DFT results

cubic F6Rb3Sc (space group Fm-3m, no. 225) by HSE06 => ΔH_f -3.4 eV per atom
tetragonal PtSi2Zr2 (space group P4/mbm, no. 127), (1 0 0) face, 12.7 Å film by HISS+SOC => electronic DOS in a window of about ±0.2 eV centered on the Fermi energy 0.317 states/eV per atom
monoclinic I3InMn (space group C2/m, no. 12), (1 1 0) face, 8.5 Å film by HSE12 (remark: not the ground state) => maximum spin magnetic moment on a single atom 4.591 Bohr magnetons
orthorhombic CsF4Rb (space group Cmmm, no. 65) by LDA => electronic DOS in a window of about ±0.4 eV centered on the Fermi energy 0.581 states/eV per atom, ΔE_mix vs. I4/mmm CsF2 and I4/mmm RbF2 6.398 meV atom⁻¹
monoclinic AuMnSe4 (space group P2/m, no. 10), cadmium at the manganese position (Cd(Mn)), 12.5% Cd by LDA => electronic DOS in a window of about ±0.4 eV centered on the Fermi energy 0.419 states/eV per atom, spin polarisation in the vicinity of the Fermi level -40.10 %, total magnetic moment per cell 14.78 Bohr magnetons, maximum spin magnetic moment on a single atom 2.323 Bohr magnetons
hexagonal Mo3S6Se2V (space group P-6m2, no. 187), neutral selenium-site vacancy (v(Se)), 36-atom cell by HSE06 => computed electronic gap between occupied and empty levels 0.000 eV
rhombohedral HSe2Ta (space group R3m, no. 160), freestanding sheet, 1 layer by HSE12s => ionization energy 6.7 eV
orthorhombic NiSbSn (space group Pmn2_1, no. 31) by r2SCAN+SOC => electronic DOS in a window of about ±0.4 eV centered on the Fermi energy 0.344 states/eV per atom
tetragonal Ag2CdSiTe4 (space group I-42m, no. 121), (1 0 0) face, 6.3 Å film by r²SCAN => E_surf 0.2 J/m²
K4I3Cl (space group Pm-3m) by PET-OMAD-S (machine-learned potential) => polycrystalline transverse sound velocity 1.476 km/s, Debye temperature derived from elastic moduli 143.1 K
orthorhombic Co2FeGeSi (space group Pmma, no. 51) by r²SCAN (remark: doubtful: it includes the strain energy of another functional's geometry) => ΔE_mix vs. Pmma FeCo2Ge2 and Pmma FeCo2Si2 12.01 meV atom⁻¹
orthorhombic GaInN4Sc2 (space group Pmmm, no. 47) by GGA-PBEsol => computed largest eigenvalue gap in the neighborhood of the Fermi level 0.314 eV, computed electronic gap between occupied and empty levels 0.314 eV